Crystal & Space group & Theory & Result \\
\hline
BaMg2O8P2 & P321, trigonal & DFT-r2SCAN & calculated band gap 5.43 eV \\
Li2Se4SnSr & I-42m, tetragonal & DFT-PBE & calculated least direct gap 1.58 eV \\
AcF6Y & Pmn21, orthorhombic & r²SCAN+rVV10 & net magnetic moment 0.00 μB per atom \\
AsLi3Mn2Sn & P4mm, tetragonal & DFT-HSE06 & net magnetic moment 0.00 μB per atom \\